First-principles data

We ran DD-r²SCAN on a pair made of Ta at the Hf position and an interstitial H atom (Ta_Hf–H_i) in baddeleyite-type HfO2 (in its lowest form at each charge) (remark: the pair may not be bound; not checked against measurements) and found that its minimum principal component of the elastic dipole tensor, charge state +2, Fermi level at the valence band maximum (positive for expansion) is -10.2 eV, its intermediate principal value of the elastic dipole tensor (positive = expansive) for charge state +2, Fermi level at the VBM is -2.9 eV and its most positive principal value of the elastic dipole tensor for charge state +2, Fermi level pinned at the VBM (positive for an expansive defect) is 1.9 eV. We ran r2SCAN on a pair made of antisite Si on the C sublattice and an interstitial O atom (Si_C–O_i) in 4H-SiC (in its lowest form at each charge) (remark: not checked against measurements) and found that its minimum principal component of the elastic dipole tensor, charge state +2, Fermi level at the valence band maximum (positive for expansion) is 6.1 eV, its intermediate principal value of the elastic dipole tensor (positive = expansive) for charge state +2, Fermi level at the VBM is 27.6 eV and its most positive principal value of the elastic dipole tensor for charge state +2, Fermi level pinned at the VBM (positive for an expansive defect) is 40.9 eV. We ran DD-r²SCAN on Be on Ga's site next to Ca on Ga's site in wurtzite GaN (P63mc) (in its lowest form at each charge) (remark: not checked against measurements) and found that its minimum principal component of the elastic dipole tensor, charge state -1, Fermi level at the valence band maximum (positive for expansion) is 3.8 eV, its intermediate principal value of the elastic dipole tensor (positive = expansive) for charge state -1, Fermi level at the VBM is 4.8 eV and its most positive principal value of the elastic dipole tensor for charge state -1, Fermi level pinned at the VBM (positive for an expansive defect) is 6.3 eV. We ran r2SCAN on a pair made of Ni at the Ta position and a Ta vacancy (Ni_Ta–V_Ta) in rocksalt TaC (in the lowest form on its migration path) (remark: a rival form or path lies close; not checked against measurements) and found that its lowest eigenvalue of the elastic dipole tensor (positive for lattice expansion) is -10.4 eV, its intermediate eigenvalue of the elastic dipole tensor (positive for lattice expansion) is -4.8 eV and its P_1 (elastic dipole principal values ordered P_1 ≥ P_2 ≥ P_3, positive for dilatation of the crystal) is -1.5 eV. We ran HSE06 on Ga on Si's site next to Mg on Si's site in α-quartz SiO2 (P3221) (in its lowest form at each charge) (remark: the supercell may bias an open shell's anisotropy; not checked against measurements) and found that its lowest principal value of the force dipole tensor at defect charge q = 0 (positive when it dilates the crystal) is -7.5 eV, its intermediate eigenvalue of the elastic dipole tensor in charge state 0 (positive for lattice expansion) is 2.9 eV and its largest eigenvalue of the defect force-dipole tensor at charge 0 (positive when the defect expands the lattice) is 9.0 eV. We ran r2SCAN on a vacancy of Sb next to interstitial H in zinc-blende GaSb (F-43m) (in its lowest form at each charge) (remark: not checked against measurements) and found that its minimum principal component of the elastic dipole tensor, charge state +2, Fermi level at the valence band maximum (positive for expansion) is 5.1 eV, its intermediate principal value of the elastic dipole tensor (positive = expansive) for charge state +2, Fermi level at the VBM is 6.0 eV and its most positive principal value of the elastic dipole tensor for charge state +2, Fermi level pinned at the VBM (positive for an expansive defect) is 6.0 eV. When Li on Zn's site next to a vacancy of Se in zinc-blende ZnSe (F-43m) (in its lowest form at each charge) is calculated with DD-r²SCAN (remark: not checked against measurements), the minimum principal component of the elastic dipole tensor, charge state -1, Fermi level at the valence band maximum (positive for expansion) is -11.8 eV, the intermediate principal value of the elastic dipole tensor (positive = expansive) for charge state -1, Fermi level at the VBM is -6.6 eV and the most positive principal value of the elastic dipole tensor for charge state -1, Fermi level pinned at the VBM (positive for an expansive defect) is -5.0 eV. When interstitial Pd in CuAu-I ordered InGaAs2 (P-4m2) (an ordered alloy, in the lowest form on its migration path) is calculated with HSE06 (remark: a rival form or path lies close; not checked against measurements), the lowest principal value of the force dipole tensor at defect charge q = 0 (positive when it dilates the crystal) is 1.9 eV, the intermediate eigenvalue of the elastic dipole tensor in charge state 0 (positive for lattice expansion) is 2.4 eV and the largest eigenvalue of the defect force-dipole tensor at charge 0 (positive when the defect expands the lattice) is 4.2 eV. We ran DD-r²SCAN on a pair made of C at the N position and Zr at the Al position (C_N–Zr_Al) in wurtzite AlN (P63mc) (in its lowest form at each charge) (remark: not checked against measurements) and found that its minimum principal component of the elastic dipole tensor, charge state +1, Fermi level at the valence band maximum (positive for expansion) is 13.5 eV, its intermediate principal value of the elastic dipole tensor (positive = expansive) for charge state +1, Fermi level at the VBM is 17.0 eV and its most positive principal value of the elastic dipole tensor for charge state +1, Fermi level pinned at the VBM (positive for an expansive defect) is 17.0 eV. When Al on Ge's site next to P on Ge's site in alpha-quartz GeO2 (P3121) (in its lowest form at each charge) is calculated with DD-r²SCAN (remark: not checked against measurements), the lowest principal value of the force dipole tensor at defect charge q = 0 (positive when it dilates the crystal) is -3.2 eV, the intermediate eigenvalue of the elastic dipole tensor in charge state 0 (positive for lattice expansion) is -1.7 eV and the largest eigenvalue of the defect force-dipole tensor at charge 0 (positive when the defect expands the lattice) is 0.6 eV. We ran r2SCAN on a pair made of Sc at the Zr position and an interstitial H atom (Sc_Zr–H_i) in monoclinic ZrO2 (P21/c) (in its lowest form at each charge) (remark: not checked against measurements) and found that its lowest principal value of the force dipole tensor at defect charge q = 0 (positive when it dilates the crystal) is -3.1 eV, its intermediate eigenvalue of the elastic dipole tensor in charge state 0 (positive for lattice expansion) is -1.3 eV and its largest eigenvalue of the defect force-dipole tensor at charge 0 (positive when the defect expands the lattice) is 2.1 eV. We ran r2SCAN on a pair made of substitutional Au and substitutional S (Au_Si–S_Si) in c-Si (in its lowest form at each charge) and found that its lowest principal value of the force dipole tensor at defect charge q = 0 (positive when it dilates the crystal) is -3.8 eV, its intermediate eigenvalue of the elastic dipole tensor in charge state 0 (positive for lattice expansion) is 4.1 eV and its largest eigenvalue of the defect force-dipole tensor at charge 0 (positive when the defect expands the lattice) is 4.8 eV.